First-principles data

N2O* → NO* + N* on Ru(0001) precovered with 2.9 tmm nm⁻², 1.02 nm² cell, tmm: trimethylenemethane
functional: rev-vdW-DF2
N-N distance in the transition state (breaking bond): 1.72 Å
magnitude of the transition state's imaginary frequency (rigid slab): 312 cm-1
net Bader charge on the adsorbate in the transition state: -1.33 e
zero-point correction to the forward barrier: -0.02 eV